| compound | space group | system | theory | remark | result |
|---|---|---|---|---|---|
| Sn<sub>2</sub>HgBi<sub>2</sub> | P-1 | (001) face, 17.2 Å thick film | HSE12 | - | density of states within about 0.2 eV of the Fermi energy 0.366 states/eV per atom |
| TiMo3 | - | (010) film, about 9 Å thick ({110} on the underlying cubic axes) | DFT (r2SCAN) | - | E<sub>vac</sub> − E<sub>F</sub> 4.57 eV |
| CsKPdH4 | I-4m2 | Sr substituting for Cs, 1 in 4 | r2SCAN+D3(BJ) | - | substitution energy -0.79 eV |
| Sc<sub>5</sub>SeS<sub>5</sub> | P-1 | (010) face, 16.4 Å thick film | WC | doubtful: it includes the strain energy of another functional's geometry | E<sub>surf</sub> 1.59 J m⁻² |
| Ag<sub>3</sub>PSe<sub>4</sub> | P-43n | tin substitutional on phosphorus, 1 in every 4 substituted | hybrid DFT (HSE06) | - | computed widest DOS gap near the Fermi level E<sub>F</sub> 0.826 eV; computed ε(lowest unoccupied) − ε(highest occupied) 0.000 eV |
| Zn2STe | R3m | - | DFT (r2SCAN) | - | a 4.074 Å; c-axis length 19.97 Å; mass per unit volume 5.039 g cm⁻³; mean nearest-neighbor separation 2.414 Å; shortest interatomic contact 2.321 Å |
| LaRh<sub>6</sub>Si<sub>3</sub>Sb | P-6m2 | lead substitutional on silicon, 1 in every 9 substituted | r2SCAN-L | - | density of states within about 0.4 eV of the Fermi energy 0.434 states/eV per atom |
| CaHfV<sub>2</sub>O<sub>8</sub> | I-4m2 | (100) face, 10.5 Å thick film | PBEsol+U | - | ionization energy 7.20 eV |
| InFeGa | Cmcm | - | DFT-PBEsol | - | magnetic moment 0.05 μB/atom |
| In7PAs6 | P1 | Si substituting for As (site 2 of 6), 1 in 12 | DFT-PBEsol | - | substitution energy 1.43 eV |
| LiYI4 | P2/m | - | HSE06+D3 | - | average volume per atom 38.3 Å³ per atom |
| Sc<sub>6</sub>In<sub>2</sub>O | Fm-3m | - | TM | doubtful: it includes the strain energy of another functional's geometry | E<sub>form</sub> -0.99 eV per atom |
| B2 HfRu | - | (110) face, 18.1 Å thick film | rev-vdW-DF2 | - | E<sub>vac</sub> − E<sub>F</sub> 4.57 eV |
| Ca<sub>3</sub>SnSe<sub>4</sub> | P4/mmm | (110) face, 8.8 Å thick film | DFT (LDA) | - | EA 3.18 eV |
| Y<sub>3</sub>PdCu<sub>2</sub> | P4/mmm | (110) face, 9.7 Å thick film | HISS | doubtful: it includes the strain energy of another functional's geometry | E<sub>surf</sub> 1.07 J m⁻² |
| NaSrLaF<sub>6</sub> | P3 | oxygen substitutional on fluorine (next to 8 F, 1 La, 1 Na and 2 Sr), O doping level: 5.56% | GW (G0W0 from HSE06) | - | computed ε(lowest unoccupied) − ε(highest occupied) 6.258 eV |
| W<sub>5</sub>Mo<sub>4</sub> | I4/mmm | (110) face, 13.3 Å thick film | HSEsol | - | computed band gap 0.00 eV |
| U<sub>2</sub>N<sub>2</sub>Te | I4/mmm | (101) face, 3.7 Å thick film | HISS | - | magnetic moment 0.80 μB/atom |
| Zn2SnSiAs4 | I-42m | - | DFT-PBEsol | - | VRH shear modulus G 36.72 GPa; Hill-averaged Young's modulus 93.38 GPa; elastic stiffness c11 101.4 GPa; elastic stiffness c12 51.15 GPa; elastic stiffness c13 51.70 GPa; elastic stiffness c33 101.1 GPa |
| MoP | P3m1 | W substituting for Mo, 1 in 18 | r2SCAN+SOC | doubtful: it includes the strain energy of another functional's geometry | substitution energy 0.60 eV |
| Ba<sub>2</sub>RuH<sub>6</sub> | Fm-3m | neutral missing ruthenium atom, 36 atoms per supercell | r2SCAN+SOC | - | net spin magnetization integrated over the cell 1.962 μB; maximum site-projected spin moment 0.587 μB; largest magnitude of the atomic orbital moment μ<sub>L</sub> 0.339 μB |
| Mo4S5SeTe2 | Pm | neutral S vacancy (site 3 of 5), 24-atom cell | rVV10 | - | computed ε(lowest unoccupied) − ε(highest occupied) 0.000 eV |
| HfZrSbAs | P-3m1 | (11-20) face, 5.8 Å thick film | DFT (r2SCAN) | - | E<sub>vac</sub> − E<sub>F</sub> 4.12 eV |
| ScTaFe4 | F-43m | Hf substituting for Ta, 1 in 4 | MS-B86bl | - | density of states within about 0.4 eV of the Fermi energy 0.648 states/eV per atom; degree of spin polarisation around E<sub>F</sub> 0.08 %; maximum site-projected spin moment 2.093 μB |
| YS | - | (001)-oriented film, ca. 11 Å thick, outermost yttrium exchanged for manganese | hybrid DFT (HSE06) | - | maximum site-projected spin moment 4.426 μB |
| ErCu2Si2 | I4/mmm | (1 0 0) surface plane, 3.9 Å film | SOGGA | doubtful: it includes the strain energy of another functional's geometry | E<sub>surf</sub> 1.70 J m⁻² |
| Hf<sub>3</sub>TiS<sub>8</sub> | R-3m | two-dimensional structure, layer count 3 | HSEsol+SOC | - | EA 5.42 eV |
| LaCuCoP<sub>2</sub> | I-4m2 | (100) face, 7.9 Å thick film | DFT (r2SCAN) | - | density of states within about 0.2 eV of the Fermi energy 0.597 states/eV per atom |
| La<sub>2</sub>Ti<sub>2</sub>SiO<sub>9</sub> | C2/m | hafnium substitutional on lanthanum (19-fold site), 1 in every 4 substituted | DFT-PBEsol | doubtful | substitution energy 1.71 eV |
| WRh<sub>5</sub> | P-62m | neutral missing tungsten atom, 36 atoms per supercell | PBEsol+DMFT | - | largest persistent d-electron local moment in the paramagnet 0.145 μB; maximum equal-time d-shell moment 1.311 μB |
| AuAg2InSn | Fmm2 | - | DFT (r2SCAN) | - | a 4.862 Å; unit-cell edge length b 4.852 Å; c-axis length 17.70 Å; mass per unit volume 10.28 g cm⁻³; mean nearest-neighbor separation 2.897 Å; mean separation ⟨d⟩ between indium and its 10 closest neighbors 3.227 Å |
| InGa<sub>4</sub>As<sub>4</sub>Sb | Imm2 | (100) face, 8.3 Å thick film | HSE12 | - | computed band gap 1.63 eV |